First-principles data

DFT-r2SCAN predicts that Cu2V6O15 (space group #2) has a ρ_calc of 4.20 g/cm3, an energy above the convex hull of competing phases of -7 meV/atom, a cohesive energy Ec of 5.70 eV/atom and a density of states at the Fermi level of 0.16 per eV per atom.
r²SCAN+rVV10 predicts that SrCu2Ga (space group R-3m) has a ρ_calc of 5.78 g/cm3, an energy above the convex hull of competing phases of -9 meV/atom, a cohesive energy Ec of 3.57 eV/atom and a density of states at the Fermi level of 0.45 per eV per atom.
DFT-r2SCAN predicts that Cu2CdSiTe2Se2 (space group #42) has a ρ_calc of 5.63 g/cm3, an energy above the convex hull of competing phases of 33 meV/atom and a cohesive energy Ec of 3.22 eV/atom.
DFT-r2SCAN predicts that Ca2ZnO3 (space group Cmc21) has a ρ_calc of 3.65 g/cm3, an energy above the convex hull of competing phases of 99 meV/atom and a cohesive energy Ec of 4.94 eV/atom.